We ran r2SCAN on Ag1 Al3 Ti2 (R-3m, rhombohedral) and found that its CIE L* is 77, its a* (CIELAB colour) is 0.00, its CIE b* is 6 and its CIELAB chroma C* is 6.

We ran HSE06 on Ba2 H6 Os1 (Fm-3m, cubic) and found that its calculated E_g is 3.10 eV.

When Br4 I2 Rb1 (Fddd, orthorhombic) is calculated with r²SCAN+rVV10, the plasma frequency ω_p is 1.66 eV, the root-mean-square Fermi velocity is 2.95 ×10⁵ m/s, the ρλ is 54.6 ×10⁻¹⁶ Ω m², the min. plasma freq. is 0.03 eV, the ħω_p (max) is 2.47 eV and the product of bulk resistivity and mean free path (ρ_0λ) along the optimal axis is 25.2 ×10⁻¹⁶ Ω m².

When La2ScAl (P4mm) is calculated with r2SCAN, the partial DOS of La 5d states at E_F per eV and La atom is 0.82, the partial DOS of La 4f states at E_F per eV and La atom is 0.10, the partial DOS of Sc 3d states at E_F per eV and Sc atom is 0.72 and the partial DOS of Al 3p states at E_F per eV and Al atom is 0.44.

When Ca6 Ga1 Mg5 (Immm, orthorhombic) is calculated with r2SCAN, the Ga 4s orbital occupancy per atom is 1.7, the gallium 4s band centre (filled states only, Fermi level at zero) is -5.65 eV, the Ga 4p orbital occupancy per atom is 3.6 and the gallium 4p band centre (filled states only, Fermi level at zero) is -1.17 eV.

We ran r²SCAN+U+rVV10 on Cr2 Fe1 N1 O10 (C2/m, monoclinic) and found that its hole DOS effective mass is 4.3 m_0, its valence-band effective DOS at 300 K is 2.2e+20 cm^-3 and its separation of the two highest valence bands in the VBM spin channel is 0.08 eV.

When H3 Li4 O16 P4 V2 (P1, triclinic) is calculated with r²SCAN+U, the mean net atomic charge of Li from Bader analysis is 0.91 e, the mean net atomic charge of V from Bader analysis is 1.86 e, the mean net atomic charge of H from Bader analysis is 0.65 e, the mean net atomic charge of P from Bader analysis is 3.88 e and the mean net atomic charge of O from Bader analysis is -1.55 e.

We ran r²SCAN+rVV10 on C12H8N4Nd2O14 (C2/c, monoclinic) and found that its N 2p orbital occupancy per atom is 3.6, its VBM-referenced center of mass of the occupied N 2p partial DOS is -4.68 eV, its H 1s orbital occupancy per atom is 0.5 and its VBM-referenced center of mass of the occupied H 1s partial DOS is -6.93 eV.

When Ag2 Cd1 Cl6 (P21/c, monoclinic) is calculated with r²SCAN+rVV10, the atomic volume is 23.9 A^3/atom.

We ran r2SCAN on Mn2 N1 Ru1 Zn1 (P4/mmm, tetragonal) and found that its magnitude of e²qQ/h at the Ru site is 43.6 MHz, its highest zero-field quadrupole resonance frequency of the Ru nuclei is 13.1 MHz, its principal EFG component V_zz at the Zn site is 2.03 ×10²¹ V/m², its EFG asymmetry parameter η at the Zn site is 0.00, its magnitude of e²qQ/h at the Zn site is 6.00 MHz and its highest zero-field quadrupole resonance frequency of the Zn nuclei is 1.80 MHz.

When Bi2 O6 Pd1 Sr1 (R3, rhombohedral) is calculated with r2SCAN (remark: elastically unstable), the ρ is 7.86 g/cc.

When Ge1 Sn1 Te2 Zr2 (P-4m2, tetragonal) is calculated with r2SCAN, the unscreened Drude plasma frequency ħω_p is 1.83 eV, the unscreened plasma energy (minimum over polarisation directions) is 0.84 eV, the ħω of the lowest plasmon is 17.25 eV, the opaque-surface solar absorptance α_sol is 51 %, the T_vis of a 10 nm film is 22 % and the bandwidth of hyperbolic dispersion is 0.35 eV.

We ran r²SCAN+rVV10 on In1 Po2 Rb1 (I4/mcm, tetragonal) and found that its m* of holes parallel to the (001) plane is 0.63 m_0 and its hole effective mass along c is 1.1 m_0.

We ran r²SCAN+rVV10 on KSr2LaSe4 (P2/m) and found that its m_e* is 0.52 m_0.

When TlMnTeO6 (P312) is calculated with r2SCAN, the position of the reflectivity dip is 540 nm and the reflectance at the local minimum of the reflection spectrum is 14 %.

When ordered Hf0.5Zr0.5Si (Pmc21, orthorhombic) is calculated with r2SCAN, the modulus of elasticity in shear is 101 GPa, the Young modulus is 249 GPa, the Poisson ratio is 0.23, the ρ is 7.82 g/cc, the incompressibility K is 154 GPa and the elastic anisotropy (universal index) is 0.35.